Task: estimate the r²SCAN+rVV10 result for an F atom (bonded to Al of the surface) of reacted F2 (split into 2 × F (on Al)) on a-Al2O3 with OH coverage of 7.2 nm⁻² (areal coverage of 0.90 per square nanometer) (remark: one small patch, and a learned potential made the glass; the surface is metastable, as it has a lower form; other products may be lower).
Answer: distance from adsorbate F to the bonded surface Al atom 1.66 angstrom and height above the topmost non-hydrogen atom of the adsorbate-free surface 0.6 angstrom

Q: What does r²SCAN ΔSCF on r²SCAN+rVV10 geometries give for a Cl atom (bonded to Si) of intact adsorbed SiMeCl3 on clean RuAl(110) slab (areal coverage of 1.00 per square nanometer) (remark: its lab check passed, but had no case like this; at best metastable, as a reacted form is lower; the hole is probably overscreened in this small cell; a charge-transfer final state, so the main line may lie higher)?
A: The Cl 2p3/2 core-level binding energy (CLBE, Fermi-level reference, aligned to one measured peak) is 200.81 eV.

Task: estimate the LC-ωPBE-D3(BJ)/SMD//B3LYP-D4 result for the aqueous reaction of the HF2⁻ ion with Hf(OH)3–OSi(OH)3 (a molecular model of hafnium silicate) to cleave the Hf–O linkage (extra explicit waters: 3, etchant: 1 M, path: new group binds to the metal first) (remark: this method missed its lab check; no saddle was found, so a constrained structure stands in for it; includes the metal's uptake of water; the metal may hold too few waters; forms with a further bridge, which can be much lower, were left out).
Answer: Gibbs free energy of the fourth transition state (Hf-O bond cleavage) relative to the separated reactants at 25 °C -53.1 kJ/mol

Q: What does LAK on r²SCAN geometries give for an O atom (bonded to 1 Ga and 2 Zn; 1.96 Å from the defect) at interstitial H (charge +1; as a hydroxyl; nearest metals Zn at 2.5 Å, Ga at 2.5 Å, Zn at 2.5 Å, Ga at 2.7 Å and Zn at 3.0 Å) in a-InGaZnO4 (low density, 5.53 g/cc) (remark: such values missed their lab check; a learned potential made the glass)?
A: The ¹⁷O quadrupole coupling constant (C_Q) is -3.28 MHz.

Task: estimate the DFT (LDA) result for the Ruddlesden–Popper (RP) compound Ba3Hf2O7 ((001) film at +2% biaxial strain, space group Cmcm) (remark: not checked against measurements; functionals give different space groups).
Answer: strain energy referenced to the fully relaxed, stress-free cell 140.3 meV per formula unit and ⟨σ∥⟩ (tension positive) 5.8 GPa

Task: estimate the DFT (r2SCAN) result for a Ni_{Si} center in titanium disilicide (TiSi2) [Fddd] (cell axes in order of increasing length a, b, c) (remark: not checked against measurements).
Answer: formation energy above that of the most favorable Ni site, at the Ti-rich extreme where the formation energy of a native defect falls to zero 0.00 eV, formation energy above that of the most favorable Ni site, at the Si-rich extreme where the formation energy of a native defect falls to zero 3.66 eV and relative formation energy of Ni (most stable site = 0) at chemical potentials midway between the two limits 0.92 eV

Task: estimate the DD-RSH-CAM result for a Pt_{Al} center in wurtzite aluminum nitride.
Answer: nearest-neighbour Pt–N distance, charge state +3 1.90 angstrom, displacement of Pt from the lattice site in charge state +3 0.14 angstrom, nearest-neighbour Pt–N distance, charge state +2 1.96 angstrom, displacement of Pt from the lattice site in charge state +2 0.16 angstrom, nearest-neighbour Pt–N distance, charge state +1 2.00 angstrom and displacement of Pt from the lattice site in charge state +1 0.11 angstrom

Q: What does r²SCAN+rVV10//rev-vdW-DF2 give for scission of surface-bound CCN into surface-bound CN and a carbon adatom on Rh(111) (remark: not checked against measurements; the slab's lower magnetic state isn't used)?
A: The reaction energy E_rxn, non-interacting separate adsorbates is -0.38 eV.

Q: What does r²SCAN on r²SCAN+rVV10 geometries give for an N atom (bonded to C and N, and to 2 Mo of the surface) of intact adsorbed benzotriazole on bare Mo(110) (coverage 0.89 per nm²)?
A: The Bader charge on N in the ground state is -0.85 e, the Bader charge on N in the core-hole state, including the charge of the hole is -0.91 e and the adsorbate Bader electron gain in the core-hole state (overstates charge transfer) is 0.85.

Task: estimate the PBEsol + Boltzmann transport with a constant mean free path result for ZrNi2Al5 [I4/mmm] (relaxed using the r2SCAN functional) (remark: the same calculation in r2SCAN missed its lab check; so anisotropic that a polycrystal's value can lie far from the mean).
Answer: ordinary RH (B ∥ a, B → 0, 295 K) 3.45 ×10⁻¹⁰ m³/C, normal Hall coefficient at 295 K in a weak magnetic field parallel to c (negative for n-type conduction) 1.03 ×10⁻¹⁰ m³/C and direction-averaged ordinary low-field Hall coefficient RH at 295 K (negative for electrons) 2.65 ×10⁻¹⁰ m³/C

Task: estimate the RPBE ΔSCF on r²SCAN+rVV10 geometries result for a Hf atom (bonded to 3 N and 5 C) of intact adsorbed HfCp(NMe2)3 on bare Ru(0001) surface (areal coverage of 0.99 per square nanometer) (remark: its lab check passed, but had no case like this; its calibration, in a metal, may not carry over; less sure for a transition metal in a compound).
Answer: Hf 4f7/2 core-level binding energy (CLBE, Fermi-level reference, aligned to one measured peak) 15.71 eV

Q: What does r²SCAN+rVV10 give for rutile TiO2 codoped with 2 Sb_Ti and 2 N_O per 8 f.u. (stress-free orthorhombic cell (Imm2), most stable ordering examined) (remark: not checked against measurements)?
A: The relative contribution of O orbitals to the VB edge is 0.47, the relative contribution of N orbitals to the VB edge is 0.42, the relative contribution of Ti orbitals to the VB edge is 0.09, the fraction of Ti character at the bottom of the conduction band is 0.78, the fraction of O character at the bottom of the conduction band is 0.10 and the fraction of Sb character at the bottom of the conduction band is 0.10.